Simulation summary

1. distorted cubic TaN(100) without adsorbates, C atom (in C3H10NSi; bonded to 3 H and Si, and to Ta of the surface) of reacted SiMe3(NHSiMe3) (split into C3H10NSi (on Ta) and C3H9Si (on Ta)), coverage 0.65 per nm²: r2SCAN ΔSCF on r2SCAN+rVV10 geometries (remark: not checked against measurements; the thin slab distorts; the surface is metastable, as it has a lower form; the slab is probably too thin, so it may be 0.4 eV off; other products may be lower) core-level C 1s binding-energy shift (relative to C bonded to 3 H and Si in gaseous SiMe3(NHSiMe3), after adding the adsorbate-free surface's work function) -1.45 eV, initial-state part of the C 1s shift (relative to C bonded to 3 H and Si in gaseous SiMe3(NHSiMe3), after adding the adsorbate-free surface's work function) 0.74 eV, final-state (screening) part of the C 1s shift (relative to C bonded to 3 H and Si in gaseous SiMe3(NHSiMe3), after adding the adsorbate-free surface's work function) -2.19 eV
2. 4H-SiC (P6$_3$mc, no. 186), $\mathrm{As_{Si}}$-$\mathrm{O_{i}}$ associate, 4H polytype, charge -1, on the Si site with 4 C at 1.88 to 1.89 Å, atom: C with 3 Si at 1.84 to 1.97 Å, 1 As at 1.94 Å and 1 O at 2.35 Å, 1.9 Å from the defect: HSE06 ΔSCF on r2SCAN geometries (remark: such values missed their lab check) carbon 1s core-electron binding energy minus its value at the same site in the defect-free lattice 0.03 eV, C 1s BE shift referenced to the mean over C sites in the pristine host 0.00 eV
3. pristine Cu(111), C atom (bonded to 3 H and C) of intact adsorbed EtI, coverage 1.14 per nm²: r2SCAN ΔSCF on r2SCAN+rVV10 geometries (remark: not checked against measurements) core-level C 1s binding-energy shift (relative to C bonded to 3 H and C in gaseous EtI, after adding the adsorbate-free surface's work function) -1.12 eV, initial-state part of the C 1s shift (relative to C bonded to 3 H and C in gaseous EtI, after adding the adsorbate-free surface's work function) 1.01 eV, final-state (screening) part of the C 1s shift (relative to C bonded to 3 H and C in gaseous EtI, after adding the adsorbate-free surface's work function) -2.13 eV
4. Mo(110), with half a layer of O in threefold hollows (2×1), C atom (in CH3O; bonded to 3 H and O) of the adsorbed product of the step MeOH → OMe* + H* (MeOH dissociates at a bond to H), coverage 0.89 per nm²: r2SCAN ΔSCF on r2SCAN+rVV10 geometries (remark: not checked against measurements; the product may have lower forms) core-level C 1s binding-energy shift (relative to C bonded to 3 H and O in gaseous MeOH, after adding the adsorbate-free surface's work function) -1.44 eV, initial-state part of the C 1s shift (relative to C bonded to 3 H and O in gaseous MeOH, after adding the adsorbate-free surface's work function) 1.28 eV, final-state (screening) part of the C 1s shift (relative to C bonded to 3 H and O in gaseous MeOH, after adding the adsorbate-free surface's work function) -2.72 eV
5. bare monoclinic HfO2(-111), C atom (bonded to 3 H and In; C-In 2.18 Å) of intact adsorbed InMe3, coverage 0.76 per nm²: HSE06 ΔSCF on r2SCAN+rVV10 geometries (remark: not checked against measurements) chemical shift ΔE$_b$ of the C 1s core level relative to C with 3 H and one In as bonded neighbours in an isolated In(CH3)3 molecule -0.61 eV
6. clean (110)-oriented NiAl surface, C atom (bonded to 3 H and C) of intact adsorbed acetic acid, coverage 1.08 per nm²: r2SCAN ΔSCF on r2SCAN+rVV10 geometries (remark: not checked against measurements; at best metastable, as a reacted form is lower; the hole is probably overscreened in this small cell; a charge-transfer final state, so the main line may lie higher) ΔBE(C 1s) vs. C bonded to 3 H and C in AcOH(g) after adding Φ of the adsorbate-free surface -0.32 eV, final-state effect on the carbon 1s core-level shift from carbon bonded to 3 H and another C in an isolated AcOH molecule after vacuum-level alignment with the adsorbate-free surface's work function -1.73 eV
7. clean C54 TiSi$_2$(001) surface, C atom (bonded to H and 2 C; one of 4 alike) of intact adsorbed CoCp2, coverage 0.64 per nm²: RPBE ΔSCF on r2SCAN+rVV10 geometries (remark: not checked against measurements; the thin slab distorts; the surface is metastable, as it has a lower form; partly dissociated, with a bond stretched by over 18%; a charge-transfer final state, so the main line may lie higher) XPS chemical shift of C 1s vs. C bonded to 4 H in CH$_4$(g) (adsorbate-free surface work function added) -3.47 eV
8. TiN(111) covered by 2/3 ML O + 1/3 ML OH, both on the N sites that continue the bulk lattice, C atom (in C5H14AlO; bonded to 3 H and C; one of 2 alike) of reacted AlMe2(OiPr) (turned into C5H14AlO (with H from the slab, on O)), coverage 1.08 per nm²: r2SCAN ΔSCF on r2SCAN+rVV10 geometries (remark: not checked against measurements; an idealized termination; other products may be lower; the hole is probably overscreened in this small cell) core-level C 1s binding-energy shift (relative to C bonded to 3 H and C in gaseous AlMe2(OiPr), after adding the adsorbate-free surface's work function) -0.91 eV, final-state (screening) part of the C 1s shift (relative to C bonded to 3 H and C in gaseous AlMe2(OiPr), after adding the adsorbate-free surface's work function) -1.06 eV
9. amorphous SiO$_2$ bearing 4.1 OH groups per square nanometer, C atom (in a molecule with no bond to the surface; bonded to 4 C) of intact adsorbed tBuCOOH, coverage 0.69 per nm²: PBEsol ΔSCF on r2SCAN+rVV10 geometries (remark: not checked against measurements; one small patch, and a learned potential made the glass; the surface is metastable, as it has a lower form) core-level C 1s binding-energy shift (relative to C bonded to 4 C in gaseous tBuCOOH) -0.39 eV
10. Si$_3$N$_4$ (amorphous, 4.3 NH$_2$ + 4.3 NH per nm²), C atom (bonded to 2 H and 2 C; one of 2 alike) of intact adsorbed butanal, coverage 0.86 per nm²: PBEsol ΔSCF on r2SCAN+rVV10 geometries (remark: not checked against measurements; one small patch, and a learned potential made the glass; the surface is metastable, as it has a lower form; at best metastable, as a reacted form is lower) core-level C 1s binding-energy shift (relative to C bonded to 2 H and 2 C in gaseous butanal, 1.52 and 1.52 Å from its heavy neighbours) -1.38 eV
11. pristine Ru(0001), C atom (in C2H6N; bonded to 3 H and N; one of 2 alike) of the adsorbed product of the step SiMe3(NMe2) → SiMe3* + NMe2*, coverage 0.99 per nm²: r2SCAN ΔSCF on r2SCAN+rVV10 geometries (remark: not checked against measurements; the product may have lower forms) shift in carbon 1s binding energy, after adding the work function of the surface without adsorbate, from that of C bonded to 3 H and one N in N,N-dimethyltrimethylsilylamine vapour -1.01 eV, initial-state contribution to the C 1s core-level shift relative to C bonded to 3 H and N in gas-phase SiMe3(NMe2), with the work function of the adsorbate-free surface added 1.71 eV, core-hole screening contribution to the C 1s BE shift with respect to C bonded to 3 H and one N in the free Me3SiNMe2 molecule, with the pre-adsorption work function added -2.72 eV
12. Si(100)-(2×1), with one F on each dimer atom, C atom (in CH3; bonded to 3 H, and to Si of the surface) of reacted AlMe3 (split into C2H6AlF (with F from the slab, on F) and CH3 (on Si)), coverage 0.85 per nm²: HSE06 ΔSCF on r2SCAN+rVV10 geometries (remark: not checked against measurements; other products may be lower) C 1s binding energy shift relative to C bonded to 3 H and Al in gas-phase trimethylaluminum 0.53 eV
13. amorphous Al2O3 with 7.2 OH per nm², C atom (in CH3; bonded to 3 H, and to Al of the surface) of reacted InMe3 (split into C2H6In (on O) and CH3 (on Al)), coverage 0.90 per nm²: r2SCAN ΔSCF on r2SCAN+rVV10 geometries (remark: not checked against measurements; one small patch, and a learned potential made the glass; the surface is metastable, as it has a lower form; other products may be lower) chemical shift ΔE$_b$ of the C 1s core level relative to C with 3 H and one In as bonded neighbours in an isolated In(CH3)3 molecule -1.50 eV, initial-state part of the C 1s shift (relative to C bonded to 3 H and In in gaseous InMe3) -1.01 eV, final-state (screening) part of the C 1s shift (relative to C bonded to 3 H and In in gaseous InMe3) -0.49 eV
14. bare Ir(111), C atom (in C2H6N; bonded to 3 H and N; one of 2 alike) of reacted Sn(NMe2)4 (split into C6H18N3Sn (on Ir) and C2H6N (on Ir)), coverage 0.98 per nm²: r2SCAN ΔSCF on r2SCAN+rVV10 geometries (remark: not checked against measurements; other products may be lower) vacuum-referenced C 1s binding-energy shift (using the adsorbate-free surface work function) relative to C bonded to 3 H and N in gaseous Sn(NMe2)4 -0.42 eV, initial-state component of the C 1s chemical shift with respect to carbon bonded to 3 H and one N in gaseous tetrakis(dimethylamino)tin, after adding the work function of the surface before adsorption 1.91 eV, final-state (screening) part of the C 1s shift (relative to C bonded to 3 H and N in gaseous Sn(NMe2)4, after adding the adsorbate-free surface's work function) -2.33 eV
15. clean amorphous InGaZnO$_4$, C atom (bonded to O and Co; C-O 1.14 Å, C-Co 1.76 Å; one of 5 alike) of intact adsorbed dicobalt hexacarbonyl tert-butylacetylene, coverage 0.86 per nm²: PBEsol ΔSCF on r2SCAN+rVV10 geometries (remark: not checked against measurements; one small patch, and a learned potential made the glass; less sure, as electrons probably drifted into a level that the hole pulls down) core-level C 1s binding-energy shift (relative to C bonded to O and Co in gaseous CCTBA) -0.23 eV
16. pristine (010) facet of Pnma NiSi (smallest lattice constant b), C atom (bonded to 2 H and 2 C) of intact adsorbed EtCOOH, coverage 0.89 per nm²: RPBE ΔSCF on r2SCAN+rVV10 geometries (remark: not checked against measurements; the thin slab distorts; the surface is metastable, as it has a lower form; at best metastable, as a reacted form is lower; a bond of the surface opens) core-level C 1s binding-energy shift (relative to C bonded to 2 H and 2 C in gaseous EtCOOH, after adding the adsorbate-free surface's work function) -2.02 eV
17. monoclinic ZrO$_2$(-111) hydroxylated to 4.5 bridged OH groups/nm², C atom (in C6H18N3O3Zr; bonded to 3 H and N; one of 5 alike) of the adsorbed product of the step O-Zr(NMe2)3* + O3 → O-Zr(NMe2)2(NMeCH2-OOOH)* (earlier: Zr(NMe2)4 binds at O-H and loses NMe2 as HNMe2), coverage 0.75 per nm²: HSE06 ΔSCF on r2SCAN+rVV10 geometries (remark: not checked against measurements; the product may have lower forms) C 1s CLS (reference: C coordinated to 3 H and 1 N in a free Zr(NMe2)4 molecule) -0.52 eV
18. pristine Rh(111), C atom (in C10H10Co2O4; bonded to O and Co, and to 3 Rh of the surface) of reacted dicobalt hexacarbonyl tert-butylacetylene (split into C10H10Co2O4 (on Rh) and 2 × CO (on Rh)), coverage 1.01 per nm²: r2SCAN ΔSCF on r2SCAN+rVV10 geometries (remark: not checked against measurements; other products may be lower) core-level C 1s binding-energy shift (relative to C bonded to O and Co in gaseous CCTBA, after adding the adsorbate-free surface's work function) -2.78 eV, initial-state part of the C 1s shift (relative to C bonded to O and Co in gaseous CCTBA, after adding the adsorbate-free surface's work function) 0.19 eV, final-state (screening) part of the C 1s shift (relative to C bonded to O and Co in gaseous CCTBA, after adding the adsorbate-free surface's work function) -2.97 eV
19. pristine W(110), C atom (bonded to H and 2 C, and to W of the surface; C-C 1.43 to 1.46 Å, C-surface W 2.52 Å; one of 3 alike) of intact adsorbed benzene, coverage 0.88 per nm²: r2SCAN ΔSCF on r2SCAN+rVV10 geometries (remark: not checked against measurements) core-level C 1s binding-energy shift (relative to C bonded to H and 2 C in gaseous C6H6, after adding the adsorbate-free surface's work function) -0.88 eV, initial-state part of the C 1s shift (relative to C bonded to H and 2 C in gaseous C6H6, after adding the adsorbate-free surface's work function) 2.06 eV, final-state (screening) part of the C 1s shift (relative to C bonded to H and 2 C in gaseous C6H6, after adding the adsorbate-free surface's work function) -2.94 eV
20. bare Al(111), C atom (in CH3; bonded to 3 H, and to Al of the surface) of the adsorbed product of the step SiMe3* → SiMe2* + Me* (earlier: SiMe3(NMe2) dissociates at its bond to NMe2), coverage 0.91 per nm²: PBEsol ΔSCF on r2SCAN+rVV10 geometries (remark: not checked against measurements; the product may have lower forms) shift in carbon 1s binding energy, after adding the work function of the surface without adsorbate, from that of C bonded to 3 H and one Si in N,N-dimethyltrimethylsilylamine vapour -2.08 eV
21. SiO$_2$/4H-SiC (polar faces), added C atom (bonded to 4 C at 1.66 to 1.67 Å; 6.4 Å into the 4H-SiC from the interface at the C face (000-1) of 4H-SiC) at C on Si's site (charge 0; 6.4 Å into the 4H-SiC from the interface at the C face (000-1) of 4H-SiC) in a stack: PBEsol ΔSCF on HSE06 geometries (remark: atoms' shifts narrowly missed their lab check; one small model of the interface) C 1s XPS chemical shift from the mean binding energy in the defect-free 4H-SiC interior 3.23 eV, C 1s core-level shift in the initial-state approximation, relative to the average for atoms inside the 4H-SiC in the absence of the defect 3.31 eV, screening term in ΔE$_B$(C 1s), with the mean line inside the defect-free 4H-SiC taken as zero -0.08 eV
22. clean (110)-oriented RuAl surface, C atom (in C8H12Pt; bonded to 2 H and Pt, and to Ru of the surface) of reacted Pt(MeCp)Me3 (split into C8H12Pt (on Al and Ru), CH3 (on Al and Ru) and H (on Ru)), coverage 1.00 per nm²: PBEsol ΔSCF on r2SCAN+rVV10 geometries (remark: not checked against measurements; other products may be lower) ΔE$_B$(C 1s) relative to C bound to 3 H and Pt in Pt(MeCp)Me3 vapor, vacuum-referenced by adding the adsorbate-free surface's work function -1.03 eV